Simulation summary

Ga7As5Sb2 (Imm2), neutral As vacancy (site 1 of 3), 28-atom cell / DFT-r2SCAN / average nearest-neighbor outward relaxation at the defect site: -0.270 Å / largest host-atom relaxation distance: 0.974 Å
In4Ga3P3Sb4 (P1, No. 1), substitutional Pb impurity at the In site (site 2 of 4), 1 in 8 / DFT-PBEsol (remark: doubtful) / substitution energy E_sub: 0.9 eV
Pd2Se3 (R-3c, No. 167) / DFT-r2SCAN / N(E) within ~0.4 eV of E_F: 0.493 states/eV per atom
NbW8, (100) film, about 10 Å thick, with Ta for the outermost W / DFT-PBEsol / work function: 4.3 eV
Ag4TeO4S (P213), Zn substituting for Ag (3-fold site), 1 in 16 / DFT-r2SCAN / lattice parameter along the a axis: 8.732 Å / doped-site bond distance d_avg, averaged over the 3 nearest neighbours: 2.031 Å / ΔV_atom/V_atom: -0.315 %
BeCdSSe (11-20) surface (P3m1, No. 156), 9.5 Å film / PBEsol+D3(BJ) / E_vac − E_VBM: 5.4 eV
Fr2MnCl4 (I4/mmm), Br substituting for Cl (next to 1 Mn), 1 in 16 / B1WC / calculated largest gap near E_F: 4.727 eV / calculated highest occupied to lowest unoccupied eigenvalue gap: 4.727 eV / net spin magnetization integrated over the cell: 0.000 μ_B / maximum spin magnetic moment on a single atom: 4.503 μ_B
BaCaPb (1 0 0) surface (Pnma, No. 62), 8.8 Å film / DFT-HSE06 (remark: doubtful: the cells may differ in a second way, such as a distortion that only some of them made, so their differences needn't come from the stated change) / work function: 3.6 eV